Computed values

When Sc3Ru2In3 [P-62m] is calculated with PET-MAD-S 1.6 (machine-learned potential), the elastic constant C44 is 41.85 GPa, the Poisson's ratio (Hill average) is 0.302, the longitudinal speed of sound in a polycrystal is 4.501 km/s, the transverse speed of sound in a polycrystal is 2.397 km/s and the elastic Debye temperature is 295.7 K.

When Ti3AgN2 [P6_3/mmc] is calculated with MACE-MPA-0 (machine-learned potential), the elastic constant C44 is 46.54 GPa, the Poisson's ratio (Hill average) is 0.309, the longitudinal speed of sound in a polycrystal is 6.356 km/s, the transverse speed of sound in a polycrystal is 3.344 km/s and the elastic Debye temperature is 481.4 K.

We ran PET-OMat-S (machine-learned potential) on TaPtCoAl [P4mm] and found that its elastic constant C44 is 123.8 GPa, its Poisson's ratio (Hill average) is 0.290, its longitudinal speed of sound in a polycrystal is 4.994 km/s, its transverse speed of sound in a polycrystal is 2.715 km/s and its elastic Debye temperature is 373.1 K.

When Ge5SnS5Te [P3m1] is calculated with r²SCAN (remark: doubtful: it relaxed to a cell whose proportions differ from the given one's by over 8%), the elastic constant C44 is 8.26 GPa, the Poisson's ratio (Hill average) is 0.286, the longitudinal speed of sound in a polycrystal is 2.626 km/s, the transverse speed of sound in a polycrystal is 1.437 km/s and the elastic Debye temperature is 161.3 K.

We ran MACE-MPA-0 (machine-learned potential) on HgZn3STe3 [P3m1] and found that its elastic constant C44 is 15.32 GPa, its Poisson's ratio (Hill average) is 0.332, its longitudinal speed of sound in a polycrystal is 3.365 km/s, its transverse speed of sound in a polycrystal is 1.686 km/s and its elastic Debye temperature is 182.9 K.

When Hf2FeRh [P4/mmm] is calculated with PET-OMat-S (machine-learned potential), the elastic constant C44 is 58.89 GPa, the Poisson's ratio (Hill average) is 0.370, the longitudinal speed of sound in a polycrystal is 4.210 km/s, the transverse speed of sound in a polycrystal is 1.915 km/s and the elastic Debye temperature is 252.5 K.

When HfNb2N3 [P-6m2] is calculated with PET-MAD-S 1.6 (machine-learned potential), the elastic constant C44 is 169.1 GPa, the Poisson's ratio (Hill average) is 0.204, the longitudinal speed of sound in a polycrystal is 6.904 km/s, the transverse speed of sound in a polycrystal is 4.210 km/s and the elastic Debye temperature is 623.7 K.

When In4PAs2Sb [I-42m] is calculated with GGA-PBEsol, the elastic constant C44 is 34.66 GPa, the Poisson's ratio (Hill average) is 0.294, the Vickers hardness (empirical estimate) is 3.917 GPa, the longitudinal speed of sound in a polycrystal is 4.031 km/s, the transverse speed of sound in a polycrystal is 2.178 km/s and the elastic Debye temperature is 235.8 K.